Calculated properties

At the ωB97X-D3(BJ) level, the reactant complex of the gas-phase protolysis MoO2(acac)2 + (CH3)3CNH2 → MoO2((CH3)3CNH)(acac) + Hacac (singlet; Hacac: acetylacetone (enol), acac: acetylacetonate) shows a r_H–O (bond formed during the reaction) of 1.86 Å and a Mayer bond order (MBO) of the H–O bond created during the reaction of 0.08.